Within PBEsol + dilute-defect thermodynamics, trigonal Al3Pd2 in P-3m1 (0.2 at% Al above stoichiometry) (remark: the same calculation in r2SCAN missed its lab check on diffusion in compounds; a lower path may exist) is found to have an apparent activation energy for diffusion parallel to c by the Pd vacancy mechanism at 300 °C, formation and migration energies combined of 2.98 eV, a Q_eff ∥ c (300 °C, Al antisite-vacancy pair, formation + migration) of 2.87 eV, a Q_eff ∥ c (300 °C, Pd antisite-vacancy pair, formation + migration) of 6.25 eV, an effective activation energy for divacancy-mediated diffusion along the c axis at 300 °C (formation + migration) of 4.06 eV and an effective diffusion activation energy, interstitial Pd, c direction, 300 °C, including formation and migration contributions of 5.53 eV.